* InGaZnO₄ in a low-density amorphous state at 4.75 g/cm³, O atom (bonded to 1 Ga and 2 Zn; 3.46 Å from the defect) at an O vacancy (charge 0; the missing O was bonded to 2 In and 1 Zn; nearest metals Zn at 1.6 Å, In at 1.9 Å, In at 2.5 Å, Ga at 3.0 Å and Ga at 3.5 Å): DFT-r2SCAN (remark: such values missed their lab check; a learned potential made the glass) quadrupole coupling C_Q of ¹⁷O 4.85 MHz, field-gradient asymmetry η 0.55